Calculated properties

Calculations on monoclinic CuMgInTe$_{3}$ [Cm, #8] with HSE06 + spin-orbit coupling yield an undoped Seebeck coefficient along the best-conducting direction at 600 K of -425 μV/K, an undoped Seebeck coefficient along the best-conducting direction at 900 K of -290 μV/K, a 600 K undoped thermopower along the axis of second-highest σ of -635 μV/K, a 900 K undoped thermopower along the axis of second-highest σ of -368 μV/K, a thermoelectric power of the undoped crystal along its least conducting principal axis at 600 K of -806 μV/K and a thermoelectric power of the undoped crystal along its least conducting principal axis at 900 K of -474 μV/K.